DFT results

We ran r²SCAN on a (110)-oriented surface of TiCaF6 (space group Fm-3m, cubic) (top layer 2 F, then CaTiF2, from the bulk band edges) and found that its ionization energy is 9.86 eV.
We ran r²SCAN on a (101)-oriented surface of UPd2S4 (space group I41/a, tetragonal) (top layer S, then S and US, from the bulk band edges) and found that its ionization energy is 5.94 eV.
When a (001)-oriented surface of Bi2Sr2O5 (space group P21/m, monoclinic) (top layer Bi, then 2 O, from the bulk band edges) is calculated with HSE, the ionization energy is 5.23 eV.
We ran r2SCAN+rVV10 on a (110)-oriented surface of AlGaAg2Se4 (space group I-4, tetragonal) (top layer Se, then AgAl, from the bulk band edges) and found that its ionization energy is 5.84 eV.
When the (001) surface of Sr5W3O14 (space group Cc) (ending in Sr over Sr and O, from the bulk band edges) is calculated with r²SCAN, the ionization energy is 3.88 eV.
We ran r2SCAN+rVV10 on the (110) surface of Ag2ScGaSe4 (space group I-4) (ending in AgGaSe2 over Se, from the bulk band edges) and found that its ionization energy is 6.19 eV.
When the (110) surface of CsHg5Cl11 (space group C2/m) (ending in Cl over HgCl, from the bulk band edges) is calculated with r2SCAN+rVV10, the ionization energy is 7.55 eV.
When a (010)-oriented surface of Na2IrO6H6 (space group P-1, triclinic) (top layer H, then O, from the bulk band edges) is calculated with r2SCAN+rVV10, the ionization energy is 3.72 eV.
When the (111) surface of AlZrSbO6 (space group P42nm) (ending in AlO2 over O and Zr, from the bulk band edges) is calculated with HSE, the ionization energy is 8.32 eV.
We ran r²SCAN on a (110)-oriented surface of beta-Mo2ZrO8 (top layer O, then a half-occupied layer of Mo, O, O, 2 O and MoO, from the bulk band edges) and found that its ionization energy is 9.86 eV.
We ran HSE on the (110) surface of Tl2AlF5 (space group Cmcm) (ending in half a plane of Tl over 2 F, from the bulk band edges) and found that its ionization energy is 6.72 eV.
We ran r²SCAN on a (010)-oriented surface of Ho2ZnS2O14Te2 (space group P-1, triclinic) (top layer O, then O and OTe, from the bulk band edges) (remark: 4f levels left out) and found that its ionization energy is 7.52 eV.
When a (11-1)-oriented surface of InCuTeS (space group Cc, monoclinic) (top layer Cu, then Te, from the bulk band edges) is calculated with HSE, the ionization energy is 5.51 eV.
We ran HSE on a (112)-oriented surface of CdHgTe2 (space group P-4m2, tetragonal) (top layer CdHgTe2, then CdHgTe2, from the bulk band edges) and found that its ionization energy is 5.45 eV.
We ran HSE on the (101) surface of Li4UO5 (space group I4/m) (ending in O over Li, O and U, from the bulk band edges) and found that its ionization energy is 6.41 eV.
We ran r2SCAN+rVV10 on a (110)-oriented surface of Ba3Se4I2 (space group C2/c, monoclinic) (top layer BaI, then Se, from the bulk band edges) and found that its ionization energy is 4.34 eV.